First-principles data

According to rVV10, WHf2S5Te [P3m1] has a calculated E_gap of 0.00 eV.
Experiment gives unstrained AlAs (F-43m) a band gap of 2.23 eV. At the AK13 level, aluminum arsenide (AlAs) ([110] axis strained uniaxially by +3%) shows a calculated E_gap of 2.54 eV.
According to r²SCAN, Ba3Ti2O7 [Fmm2] (-2.25% uniaxial strain along [010]) has a d_max from Ba to its first coordination shell of 3.005 angstrom and an average Poisson strain of 0.947 %.
According to PBEsol, AsCl₅Rb₂ [I4mm] has a lowest zone-center optical phonon frequency (negative if imaginary) of 35.82 1/cm, a ⟨ε∞⟩ of 3.034, a directionally averaged long-wavelength refractive index of 1.742 and a refractive index difference ne − no of -0.163.